DFT results

Calculations on NiCu5 (space group P2/m) with r²SCAN yield a DOS within ~0.2 eV of EF of 0.412 states/eV per atom.

With PET-OMat-S+D3(BJ) (machine-learned potential), we obtain for tetragonal Al3As2P (space group I-4m2, tetragonal) a minimum optical phonon frequency ω_min at the Γ point (imaginary modes negative) of 84.28 cm-1, a Tr(κL)/3 at 300 K of 47.22 W/m-K, a lattice thermal conductivity κ⊥ (normal to c) at 300 K of 52.17 W/m-K and an orientation-averaged phonon thermal conductivity at 300 K for isotopically pure material of 47.22 W/m-K.

Calculations on monoclinic Ca2HfP3SbZr (space group Pm, monoclinic) with SCAN+rVV10 yield a mean atomic volume of 22.4 Å³ per atom.

In the lab, Mo2N (cubic, Fm-3m) at ambient pressure shows a density of 9.46 g/cm³ (298 K). Calculations on rhombohedral Mo2N (space group R-3m, rhombohedral) (pressure: 8 GPa) with r²SCAN yield a lattice parameter a of 2.857 Å, a c lattice constant of 14.86 Å, a density of 9.760 g/cm³ and an average nearest-neighbour interatomic distance of 2.130 Å.